{"formula": "WCo4NiSi9", "sg": "R3m", "case": "neutral silicon vacancy defect (site 2 of 9), supercell of 45 atoms", "xc": "GGA-PBEsol", "density of states within about 0.4 eV of the Fermi energy [states/eV per atom]": 0.363}
{"formula": "SrMgNiGa", "sg": "R3m", "case": "neutral Ga-on-Ni antisite, 32-atom cell", "xc": "r²SCAN+rVV10", "density of states within about 0.4 eV of the Fermi energy [states/eV per atom]": 0.577}
{"formula": "NbPd14Zn", "sg": "P4/mmm", "xc": "vdW-DF3-opt2", "density of states within about 0.4 eV of the Fermi energy [states/eV per atom]": 1.028}
{"formula": "Ca2AgAl7", "sg": "P4mm", "xc": "PBEsol+D3(BJ)", "density of states within about 0.4 eV of the Fermi energy [states/eV per atom]": 0.267}
{"formula": "HfPdIn", "sg": "P31m", "case": "Pb substituting for In, 1 in 9", "xc": "r²SCAN", "density of states within about 0.4 eV of the Fermi energy [states/eV per atom]": 0.451}
{"formula": "SrCuO2", "sg": "Cmcm", "case": "lanthanum substitutional on strontium, site fraction 1/8", "xc": "GGA-PBEsol", "density of states within about 0.4 eV of the Fermi energy [states/eV per atom]": 0.220}
{"formula": "MgYAu2", "sg": "Fm-3m", "case": "nickel substitutional on gold, site fraction 1/16", "xc": "HSE", "density of states within about 0.4 eV of the Fermi energy [states/eV per atom]": 0.469}
{"formula": "VWIr2", "sg": "P4/mmm", "xc": "r²SCAN+SOC", "density of states within about 0.4 eV of the Fermi energy [states/eV per atom]": 0.750}
{"formula": "ordered BaIn2.5Ga1.5", "sg": "C222", "case": "zinc substitutional on indium (site 2 of 4), site fraction 1/15", "xc": "HSEsol", "density of states within about 0.4 eV of the Fermi energy [states/eV per atom]": 0.229}
{"formula": "ordered SrAu2Ga1.5Al0.5", "sg": "P-4m2", "xc": "rev-vdW-DF2", "density of states within about 0.4 eV of the Fermi energy [states/eV per atom]": 0.441}
{"formula": "Sn5Se5S", "sg": "C2/m", "xc": "MS-PBEl", "density of states within about 0.4 eV of the Fermi energy [states/eV per atom]": 0.401}
{"formula": "Zr4CoIrPt2Cu4Al4", "sg": "I-42m", "xc": "r²SCAN", "density of states within about 0.4 eV of the Fermi energy [states/eV per atom]": 0.507, "ΔH_mix relative to Zr2IrPtCu2Al2 (P-4m2) and Zr2CoPtCu2Al2 (P-4m2) [meV/atom]": -2.824}
{"formula": "Cu2C3S3", "sg": "P-1", "case": "platinum substitutional on sulfur (site 2 of 3), site fraction 1/12", "xc": "r²SCAN", "density of states within about 0.4 eV of the Fermi energy [states/eV per atom]": 0.239}
{"formula": "Nb3CN2", "sg": "Cmc21", "case": "neutral niobium vacancy defect (next to 1 C and 5 N), supercell of 24 atoms", "xc": "r²SCAN", "density of states within about 0.4 eV of the Fermi energy [states/eV per atom]": 0.327}
{"formula": "L12 PdCu3", "sg": "Pm-3m", "case": "indium substitutional on palladium, site fraction 1/8", "xc": "r²SCAN", "remark": "doubtful", "density of states within about 0.4 eV of the Fermi energy [states/eV per atom]": 0.270}
{"formula": "MgMnAu2", "sg": "P4/mmm", "case": "zinc substitutional on magnesium, site fraction 1/8", "xc": "GGA-PBEsol", "density of states within about 0.4 eV of the Fermi energy [states/eV per atom]": 0.425, "spin polarization ratio near the Fermi energy [%]": -30.75, "net spin magnetisation per cell [μ_B]": 32.64, "highest spin magnetic moment among all atomic sites [μ_B]": 3.932}